r²SCAN predicts that Zn$_\text{Pd}$ in La$_4$PdAg$_3$ in P4/mmm, No. 123 (1 in 4) has an electronic density of states near the Fermi level (within about 0.4 eV) of 0.890 states/eV per atom.